DFT results

HSEsol gives ordered IrSbTe$_{0.75}$S$_{0.25}$ (space group R3, No. 146) (remark: doubtful: it includes the strain energy of another functional's geometry) an excess enthalpy over a mechanical mixture of P213 IrSbTe and P213 IrSbS of 52.35 meV atom⁻¹.